{"formula": "clean Si(100)-p(2×2) with buckled dimers", "case": "surface Si atom (bonded to 3 Si, and to Ti of the adsorbate; 0.3 Å below the adsorbate-free surface's top heavy atom; one of 2 alike) beside reacted TiI4 (split into I3Ti (on Si) and I (on Si)), surface concentration Γ = 0.85 nm⁻²", "xc": "HSE06 ΔSCF on r2SCAN+rVV10 geometries", "remark": "its lab check passed, but had no case like this; other products may be lower", "Si 2p3/2 XPS peak position on a binding-energy scale zeroed at the adsorbate-free surface's vacuum level and calibrated with one measured line [eV]": 104.08, "XPS chemical shift of Si 2p3/2 from the substrate component [eV]": -0.22}
{"formula": "hydroxylated α-cristobalite SiO2(101) (single silanols, 4.9 OH/nm²)", "case": "Si atom (in C4H12N2Si; bonded to H and 2 N, and to O of the surface) of the adsorbed product of the step O-SiH(NMe2)2* + H → O-SiH(NMe2)(NMeCH2)* + H2 (earlier: SiH(NMe2)3 binds at O-H and loses NMe2 as HNMe2), surface concentration Γ = 0.61 nm⁻²", "xc": "HSE06 ΔSCF on r2SCAN+rVV10 geometries", "remark": "its lab check passed, but had no case like this; the product may have lower forms", "Si 2p3/2 XPS peak position on a binding-energy scale zeroed at the adsorbate-free surface's vacuum level and calibrated with one measured line [eV]": 107.23, "XPS chemical shift of Si 2p3/2 from the substrate component [eV]": -1.46}
{"formula": "bare NiSi (010) substrate (Pnma axes, b < a, c)", "case": "surface Si atom (bonded to 4 Ni and Si, and to Cl and Mo of the adsorbate; 0.1 Å above the adsorbate-free surface's top heavy atom) beside intact adsorbed MoO2Cl2, surface concentration Γ = 0.89 nm⁻²", "xc": "PBEsol ΔSCF on r2SCAN+rVV10 geometries", "remark": "its lab check passed, but had no case like this; the thin slab distorts; the surface is metastable, as it has a lower form", "Si 2p3/2 core-level binding energy (CLBE, Fermi-level reference, aligned to one measured peak) [eV]": 100.16, "XPS chemical shift of Si 2p3/2 from the substrate component [eV]": 0.39}
{"formula": "bare CoSi2(111) slab whose topmost trilayer is Si–Co–Si", "case": "surface Si atom (bonded to 3 Co and Si, and to N of the adsorbate; 0.1 Å above the adsorbate-free surface's top heavy atom) beside intact adsorbed Zr(NEtMe)4, surface concentration Γ = 0.91 nm⁻²", "xc": "PBEsol ΔSCF on r2SCAN+rVV10 geometries", "remark": "its lab check passed, but had no case like this", "Si 2p3/2 core-level binding energy (CLBE, Fermi-level reference, aligned to one measured peak) [eV]": 99.55, "XPS chemical shift of Si 2p3/2 from the substrate component [eV]": -0.03}